{"compound": "monoclinic SnGe2SiO8", "space_group": "P2/m, no. 10", "system": "(001) in-plane biaxial strain of -1%", "method": "PBEsol", "theoretical band gap Eg [eV]": 1.88}
{"compound": "tetragonal RbPb2I5", "space_group": "I4/mcm, no. 140", "system": "+2.25% biaxial (110) strain at constant perpendicular cell length", "method": "PBEsol", "E(ε) − E(0) [meV atom⁻¹]": 4.013, "average in-plane stress (tensile positive) [GPa]": 0.710}
{"compound": "AgAu4Pd", "space_group": "P-6m2", "system": "at 3 GPa", "method": "r2SCAN", "remark": "doubtful", "D(E) averaged from about 0.2 eV below to about 0.2 eV above EF [states/eV per atom]": 0.307}
{"compound": "ScAl3N4", "space_group": "Cm", "method": "PET-MAD-S 1.6 (machine-learned potential)", "E_f [eV per atom]": -1.64}